Calculated properties

- CoAg5 (No. 65): PET-OMat-S (machine-learned potential) (remark: not the ground state) ΔHf 0.22 eV per atom
- ordered W1.5Mo1.5Al (No. 115): HSE06 ΔHf 0.10 eV per atom
- Sr4AsSbBr2 (P2/m): optB88-vdW ΔHf -1.86 eV per atom
- Ga3Sb2As (No. 2): HSE06 ΔHf -0.20 eV per atom
- PbZn3S2Se2 (No. 6): PET-MAD-S 1.6 (machine-learned potential) ΔHf -0.77 eV per atom
- Zn3GaAlO6 (No. 160): MACE-MPA-0 (machine-learned potential) ΔHf -1.95 eV per atom
- MnSeF (No. 156): rVV10 ΔHf -1.22 eV per atom
- Ca2CuAuZn4Sn2 (No. 38): N12 (remark: doubtful: it relaxed to a cell whose proportions differ from the given one's by over 8%) ΔHf -0.26 eV per atom